Computed values

formula & case & functional & remark & initial-state Zn 1s core-level binding energy shift relative to the Zn average in the defect-free film [eV] & ΔE_B(Zn 1s, initial state) with respect to the same site in the defect-free cell [eV] \\
\hline
In-Zn-O in the amorphous phase (In:Zn at. ratio 1:3) & Zn atom (neighbours O at 1.96, 2.07 and 2.09 Å; H at 1.67 Å; nearest metal Zn at 2.84 Å; 1.67 Å from the defect) at an O vacancy holding one H (charge -1; as H on metal; the missing O was bonded to 3 In and 1 Zn; nearest metals In at 1.6 Å, In at 2.0 Å, Zn at 2.3 Å, In at 2.7 Å and In at 3.6 Å) & r2SCAN & not checked against measurements; a learned potential made the glass; it may ionize in a larger cell; metals trap two of the electrons, and in HSE06 such forms are almost never as stable as charge +1; without the cell's charged background, about 0.2 eV higher per unit of positive charge; with the core hole its sign may differ & 0.25 & 0.05 \\
Ga-Zn-O in the amorphous phase (Ga:Zn at. ratio 1:5) & Zn atom (bonded to 4 O; 3.93 Å from the defect) at an O vacancy holding one H (charge +1; as H on metal; the missing O was bonded to 1 Ga and 2 Zn; nearest metals Zn at 1.7 Å, Zn at 1.9 Å, Ga at 2.4 Å, Zn at 2.8 Å and Zn at 2.8 Å) & r2SCAN & not checked against measurements; a learned potential made the glass; without the cell's charged background, about 0.2 eV higher per unit of positive charge; with the core hole its sign may differ & 0.05 & 0.01 \\
In-Zn-O in the amorphous phase (In:Zn at. ratio 1:5) & Zn atom (bonded to 4 O; to 5 O without the defect; 3.47 Å from the defect) at an O vacancy holding two H (charge 0; as two H on metals; the missing O was bonded to 4 Zn; nearest metals Zn at 1.9 Å, Zn at 1.9 Å, Zn at 2.3 Å, Zn at 2.4 Å and Zn at 3.1 Å) & r2SCAN & not checked against measurements; a learned potential made the glass; with the core hole its sign may differ & 0.13 & 0.25 \\
In-Ga-Zn oxide (amorphous, 1:1:4 metal atomic ratio) & Zn atom (bonded to 4 O; 3.72 Å from the defect) at interstitial H (charge -1; as a hydroxyl; nearest metals Zn at 2.3 Å, Zn at 2.7 Å, Zn at 2.7 Å, Ga at 2.8 Å and In at 2.8 Å) & r2SCAN & not checked against measurements; a learned potential made the glass; metals trap two of the electrons, and in HSE06 such forms are almost never as stable as charge +1; includes a lasting rearrangement of the glass; without the cell's charged background, about 0.2 eV higher per unit of positive charge; with the core hole its sign may differ & -0.07 & -0.10 \\
In-Ga-Zn oxide (amorphous, 1:3:6 metal atomic ratio) & Zn atom (bonded to 4 O; 3.79 Å from the defect) at an O vacancy (charge +2; the missing O was bonded to 1 In and 3 Zn; nearest metals Zn at 2.2 Å, Zn at 2.2 Å, Zn at 2.3 Å, In at 2.4 Å and Zn at 3.0 Å) & r2SCAN & not checked against measurements; a learned potential made the glass; includes a lasting rearrangement of the glass; without the cell's charged background, about 0.2 eV higher per unit of positive charge; with the core hole its sign may differ & 0.22 & -0.13 \\
In-Ga-Zn oxide (amorphous, 4:1:1 metal atomic ratio) & Zn atom (bonded to 4 O; 3.80 Å from the defect) at an O vacancy with one H 3.2 Å away (charge -1; as H on metal; the missing O was bonded to 2 In, 1 Ga and 1 Zn; the metals nearest to the vacant site are Ga at 1.5 Å, In at 1.9 Å, In at 2.1 Å, Ga at 3.7 Å and In at 3.8 Å) & r2SCAN & not checked against measurements; a learned potential made the glass; it may ionize in a larger cell; metals trap two of the electrons, and in HSE06 such forms are almost never as stable as charge +1; includes a lasting rearrangement of the glass; without the cell's charged background, about 0.2 eV higher per unit of positive charge; with the core hole its sign may differ & 0.19 & -0.10 \\
In-Zn-O in the amorphous phase (In:Zn at. ratio 1:2) & Zn atom (with a share of the trapped electrons; neighbours O at 1.96, 2.01 and 2.04 Å; nearest metal In at 2.61 Å; 1.57 Å from the defect) at an O vacancy (charge 0; the missing O was bonded to 1 In and 3 Zn; nearest metals Zn at 1.6 Å, In at 1.6 Å, Zn at 2.2 Å, Zn at 2.8 Å and In at 3.3 Å) & r2SCAN & not checked against measurements; a learned potential made the glass; it may ionize in a larger cell; with the core hole its sign may differ & 0.69 & 0.55 \\
low-density a-InGaZnO4 (ρ = 5.53 g/cm³) & Zn atom (bonded to 4 O; 2.57 Å from the defect) at an O vacancy with one H 2.6 Å away (charge -1; as H on metal; the missing O was bonded to 2 In and 1 Zn; the metals nearest to the vacant site are In at 1.5 Å, In at 1.9 Å, Zn at 3.3 Å, Zn at 3.4 Å and Zn at 3.5 Å) & r2SCAN & not checked against measurements; a learned potential made the glass; the structure isn't a minimum in HSE06; metals trap two of the electrons, and in HSE06 such forms are almost never as stable as charge +1; without the cell's charged background, about 0.2 eV higher per unit of positive charge; with the core hole its sign may differ & 0.30 & 0.12 \\
In-Ga-Zn oxide (amorphous, 1:4:1 metal atomic ratio) & Zn atom (bonded to 5 O; to 4 O without the defect; 2.94 Å from the defect) at interstitial H (charge +1; as a hydroxyl; nearest metals Zn at 2.4 Å, In at 2.7 Å, In at 2.8 Å, Zn at 2.9 Å and Ga at 3.2 Å) & r2SCAN & not checked against measurements; a learned potential made the glass; without the cell's charged background, about 0.2 eV higher per unit of positive charge; with the core hole its sign may differ & 0.44 & 0.20 \\
In-Ga-Zn oxide (amorphous, 4:2:3 metal atomic ratio) & Zn atom (bonded to 4 O; 4.00 Å from the defect) at an O vacancy with one H 3.5 Å away (charge -1; as H on metal; the missing O was bonded to 3 In and 1 Zn; the metals nearest to the vacant site are In at 1.9 Å, In at 2.2 Å, In at 2.2 Å, In at 2.4 Å and Zn at 2.9 Å) & r2SCAN & not checked against measurements; a learned potential made the glass; it may ionize in a larger cell; metals trap two of the electrons, and in HSE06 such forms are almost never as stable as charge +1; without the cell's charged background, about 0.2 eV higher per unit of positive charge; with the core hole its sign may differ & -0.13 & -0.06 \\
amorphous In-Ga-Zn oxide (In:Ga:Zn = 2:1:2) & Zn atom (bonded to 4 O; 3.27 Å from the defect) at an O vacancy holding two H (charge 0; as two H on metals; the missing O was bonded to 1 In, 1 Ga and 1 Zn; nearest metals Ga at 1.7 Å, Zn at 2.1 Å, In at 2.2 Å, Zn at 3.4 Å and Ga at 3.5 Å) & r2SCAN & not checked against measurements; a learned potential made the glass; with the core hole its sign may differ & 0.30 & 0.09 \\
Ga-Zn-O in the amorphous phase (Ga:Zn at. ratio 1:2) & Zn atom (bonded to 4 O; 2.89 Å from the defect) at an O vacancy holding two H (charge +2; as one H on metal and a hydroxyl; the missing O was bonded to 2 Ga and 1 Zn; nearest metals Ga at 1.9 Å, Ga at 1.9 Å, Ga at 2.9 Å, Zn at 3.0 Å and Zn at 3.3 Å) & r2SCAN & not checked against measurements; a learned potential made the glass; without the cell's charged background, about 0.2 eV higher per unit of positive charge; with the core hole its sign may differ & -0.27 & -0.14 \\
In-Ga-Zn oxide (amorphous, 1:2:1 metal atomic ratio) & Zn atom (bonded to 4 O; 3.10 Å from the defect) at an O vacancy holding two H (charge +2; as one H on metal and a hydroxyl; the missing O was bonded to 2 In, 1 Ga and 1 Zn; nearest metals Zn at 2.0 Å, In at 2.2 Å, In at 2.3 Å, Ga at 2.5 Å and In at 3.4 Å) & r2SCAN & not checked against measurements; a learned potential made the glass; without the cell's charged background, about 0.2 eV higher per unit of positive charge; with the core hole its sign may differ & -0.09 & 0.14 \\
Ga-Zn-O in the amorphous phase (Ga:Zn at. ratio 5:1) & Zn atom (bonded to 4 O; 2.95 Å from the defect) at interstitial H (charge -1; as a hydroxyl; nearest metals Ga at 2.3 Å, Ga at 2.3 Å, Zn at 3.0 Å, Ga at 3.0 Å and Ga at 3.1 Å) & r2SCAN & not checked against measurements; a learned potential made the glass; the structure isn't a minimum in HSE06; metals trap two of the electrons; without the cell's charged background, about 0.2 eV higher per unit of positive charge; with the core hole its sign may differ & -0.36 & -0.05 \\
In-Ga-Zn oxide (amorphous, 2:1:3 metal atomic ratio) & Zn atom (bonded to 4 O; 3.95 Å from the defect) at interstitial H (charge -1; as H on metal; nearest metals Zn at 1.7 Å, Ga at 1.8 Å, In at 2.6 Å, Ga at 3.0 Å and Zn at 3.0 Å) & r2SCAN & not checked against measurements; a learned potential made the glass; usually not the lowest form at this charge; without the cell's charged background, about 0.2 eV higher per unit of positive charge; with the core hole its sign may differ & -0.20 & -0.14 \\
In-Zn-O in the amorphous phase (In:Zn at. ratio 2:1) & Zn atom (bonded to 4 O; 3.73 Å from the defect) at an O vacancy holding two H (charge 0; as two H on metals; the missing O was bonded to 4 In; nearest metals In at 2.1 Å, In at 2.3 Å, In at 2.4 Å, In at 2.8 Å and Zn at 3.7 Å) & r2SCAN & not checked against measurements; a learned potential made the glass; with the core hole its sign may differ & -0.20 & 0.02 \\
Ga-Zn-O in the amorphous phase (Ga:Zn at. ratio 1:1) & Zn atom (bonded to 4 O; 3.97 Å from the defect) at an O vacancy holding one H (charge +1; as H on metal; the missing O was bonded to 2 Ga and 1 Zn; nearest metals Ga at 1.5 Å, Ga at 2.1 Å, Zn at 2.3 Å, Ga at 3.3 Å and Ga at 3.4 Å) & r2SCAN & not checked against measurements; a learned potential made the glass; without the cell's charged background, about 0.2 eV higher per unit of positive charge; with the core hole its sign may differ & -0.46 & -0.04 \\
Ga-Zn-O in the amorphous phase (Ga:Zn at. ratio 2:1) & Zn atom (bonded to 4 O; 3.65 Å from the defect) at interstitial H (charge -1; as H on metal; nearest metals Zn at 1.7 Å, Ga at 1.7 Å, Ga at 2.8 Å, Ga at 3.0 Å and Ga at 3.4 Å) & r2SCAN & not checked against measurements; a learned potential made the glass; usually not the lowest form at this charge; without the cell's charged background, about 0.2 eV higher per unit of positive charge; with the core hole its sign may differ & 0.28 & -0.11 \\
In-Ga-Zn oxide (amorphous, 5:1:6 metal atomic ratio) & Zn atom (bonded to 5 O; 3.48 Å from the defect) at an O vacancy (charge +2; the missing O was bonded to 2 In and 2 Zn; nearest metals Zn at 2.1 Å, In at 2.2 Å, In at 2.3 Å, Zn at 2.4 Å and Zn at 3.2 Å) & r2SCAN & not checked against measurements; a learned potential made the glass; without the cell's charged background, about 0.2 eV higher per unit of positive charge; with the core hole its sign may differ & 0.16 & 0.01 \\
In-Zn-O in the amorphous phase (In:Zn at. ratio 5:1) & Zn atom (bonded to 4 O; 3.61 Å from the defect) at interstitial H (charge -1; as H on metal; nearest metals In at 1.7 Å, In at 1.8 Å, In at 2.7 Å, Zn at 3.4 Å and Zn at 3.6 Å) & r2SCAN & not checked against measurements; a learned potential made the glass; usually not the lowest form at this charge; without the cell's charged background, about 0.2 eV higher per unit of positive charge; with the core hole its sign may differ & 0.15 & 0.12 \\
amorphous In-Zn oxide (In:Zn = 1:1) & Zn atom (bonded to 4 O; 3.23 Å from the defect) at an O vacancy holding one H (charge -1; as H on metal; the missing O was bonded to 3 In; nearest metals In at 2.1 Å, In at 2.2 Å, In at 2.3 Å, Zn at 3.1 Å and Zn at 3.2 Å) & r2SCAN & not checked against measurements; a learned potential made the glass; it may ionize in a larger cell; metals trap two of the electrons, and in HSE06 such forms are almost never as stable as charge +1; without the cell's charged background, about 0.2 eV higher per unit of positive charge; with the core hole its sign may differ & 0.07 & -0.02 \\
In-Ga-Zn oxide (amorphous, 10:1:1 metal atomic ratio) & Zn atom (bonded to 4 O; 2.74 Å from the defect) at an O vacancy holding one H (charge -1; as H on metal; the missing O was bonded to 4 In; nearest metals In at 1.7 Å, In at 1.9 Å, In at 2.6 Å, In at 2.6 Å and In at 4.0 Å) & r2SCAN & not checked against measurements; a learned potential made the glass; it may ionize in a larger cell; metals trap two of the electrons, and in HSE06 such forms are almost never as stable as charge +1; without the cell's charged background, about 0.2 eV higher per unit of positive charge; with the core hole its sign may differ & 0.32 & -0.08 \\
amorphous In-Ga-Zn oxide (In:Ga:Zn = 1:1:2) & Zn atom (bonded to 3 O; 3.01 Å from the defect) at an O vacancy holding one H (charge -1; as H on metal; the missing O was bonded to 1 In, 1 Ga and 2 Zn; nearest metals In at 1.7 Å, Zn at 2.1 Å, Zn at 2.2 Å, Ga at 2.6 Å and Ga at 3.5 Å) & r2SCAN & not checked against measurements; a learned potential made the glass; metals trap two of the electrons, and in HSE06 such forms are almost never as stable as charge +1; without the cell's charged background, about 0.2 eV higher per unit of positive charge; with the core hole its sign may differ & 0.55 & -0.31 \\
amorphous In-Ga-Zn oxide (In:Ga:Zn = 3:1:2) & Zn atom (bonded to 4 O; 3.60 Å from the defect) at an O vacancy (charge +2; the missing O was bonded to 1 In, 2 Ga and 1 Zn; nearest metals Zn at 2.2 Å, Ga at 2.3 Å, Ga at 2.4 Å, In at 2.5 Å and Zn at 3.4 Å) & r2SCAN & not checked against measurements; a learned potential made the glass; without the cell's charged background, about 0.2 eV higher per unit of positive charge; with the core hole its sign may differ & -0.07 & 0.06 \\